Calculated properties

slab of Si0.5Ge0.5(100) with OH and H bonded to the Si and Ge atoms of each dimer, respectively, on alternating sides of the row, etch step (*Ge)(*GeH)(*Si)Si(OH) + H2O(g) → (*Ge)(*Si)Si(OH)2 + *GeH2 (H2O breaking the Si-Ge dimer bond), central Si, starting bonds to O/Si/Ge/Ge = 1.66/2.36/2.40/2.46 Å, dissociation of the 2.46 Å bond, 1.22 nm² per cell / r2SCAN+rVV10 (remark: its k-points omit Γ, so the gap may be too wide; one random arrangement of the alloy) / position of the slab's highest filled level prior to reaction, with the vacuum level set to zero -4.72 eV / vacuum-referenced lowest unoccupied eigenvalue of the slab prior to the step -3.24 eV
amorphous SiO2 with 4.1 OH per nm², full inhibitor layer of dichlorodimethylsilane (bound by SiMe2Cl2 + H* → SiC2H6Cl* + HCl), 1.45 nm² cell, 2.8 molecules per nm² / r2SCAN+rVV10 (remark: one patch of a glass that a learned potential made; the slab has a lower form; this layer may not form) / highest occupied state of the slab referenced to the vacuum level -7.09 eV / conduction band minimum of the slab relative to vacuum -1.19 eV